Computed values

Formula	Case	Theory	Remark	Mean ICOHP of the intact back bonds to N before the modification (surface Ga bonded to 1 Cl of the added atoms) [eV]	Mean ICOHP of the intact back bonds to N after the modification (surface Ga bonded to 1 Cl of the added atoms) [eV]
clean GaN(10-10) surface after uptake of 6.1 Cl atoms/nm²	0.99 nm² surface cell	r²SCAN+rVV10	a rebuilt layer, which a real surface needn't reach; from a provisional projection	-6.31	-5.88